First-principles data

formula	space group	lab value	functional	result
InGaSe2	P63mc	-	PBE+D3(BJ)	bulk modulus B0 28 GPa
PbF2	Fm-3m, #225	static permittivity 29.3 (cubic)	PBEsol	static relative permittivity 29.5